Simulation summary

| Formula | System | Method | Remark | Arrhenius E$_{a}$ for molecular desorption at 250 °C [eV] | log10 of the molecular desorption rate constant in s⁻¹ at 150 °C | log10 of the molecular desorption rate constant in s⁻¹ at 250 °C | log10 of the molecular desorption rate constant in s⁻¹ at 350 °C | log10 of the molecular desorption rate constant in s⁻¹ at 450 °C |
|---|---|---|---|---|---|---|---|---|
| (101)-oriented α-cristobalite SiO$_{2}$ with single ≡Si–OH groups at a surface concentration of 4.9 nm⁻² | aniline adsorbed, 1.63 nm² periodic slab model | transition-state theory on rev-vdW-DF2//r2SCAN+rVV10 | not checked against measurements | 0.66 | 9.5 | 11.0 | 12.0 | 12.7 |